{"formula": "Ca2GeO4", "sg": "Imma, no. 74", "xc": "r2SCAN+rVV10", "total magnetic moment per atom [μ_B/atom]": 0.00}
{"formula": "As25Ga27N2", "sg": "P1, no. 1", "xc": "HSE", "total magnetic moment per atom [μ_B/atom]": 0.00}